Simulation summary

RaFAt (P4/nmm), Cl-for-F substitution, 1 in 8
functional: r²SCAN+D4
substitution energy: 2.4 eV

Sc₃Rh₂In₃ (P-62m), Ru-for-Rh substitution, 1 in 6
functional: PET-OMat-S (machine-learned potential)
substitution energy: 1.1 eV